| compound | space group | system | method | remark | net magnetization [Bohr magnetons per atom] |
|---|---|---|---|---|---|
| VCo5(100) surface | Cmmm | 8.7 Å film | vdW-DF-cx | doubtful | 0.80 |